DFT results

r²SCAN+rVV10 run on tetragonal LiSc2I2Br (I4/mmm) finished: bulk modulus = 30 GPa